r2SCAN+rVV10 run on amorphous Zr2Al2O7, reaction Al-O + HCl → Al-Cl + H-O of one molecule with one Al-O bond, at one 1.78 Å bond picked for a low transition state, with the attacked Al bonded to 4 O, and the leaving O to 1 Al and 2 Zr at angles of 93° and 104° to the bond, in the product (remark: a learned potential made the glass; other bonds change too; the molecule falls apart with no barrier; the attacked bond doesn't fully break) finished: leaving-group distance d(Al–O_lg) at the attacked Al = 1.86 Å, r(Al_attacked–Cl_molecule) = 2.53 Å, distance of the transferred hydrogen atom from the molecule's chlorine atom = 2.42 Å, O···H distance (leaving atom to transferred atom) = 1.02 Å